DFT results

When the reaction MoO(acac)2* → Mo(acac)2* + O* on Mo(111) (acac: acetylacetonate) is calculated with optB88-vdW//rev-vdW-DF2 (remark: this method puts whole depositions too far uphill), the reaction energy (each species adsorbed separately) is 0.04 eV. When a surface S atom (bonded to 2 H; donating an H bond to S; 1.6 Å above the adsorbate-free surface's top heavy atom) beside reacted aniline (bonded to the surface, from which H2S came loose) on zinc-blende ZnS(110) with 1 H2S per top Zn (⅓ dissociated into SH and H) (surface coverage 0.82 nm⁻²) is calculated with HSE06 ΔSCF on r²SCAN+rVV10 geometries (remark: its lab check passed, but had no case like this; the surface is metastable, as it has a lower form; other products may be lower), the core-level S 2p3/2 binding energy (from the vacuum level of the adsorbate-free surface, calibrated to one measured line) is 168.27 eV and the core-level S 2p3/2 binding-energy shift (relative to the substrate's own line) is 1.90 eV.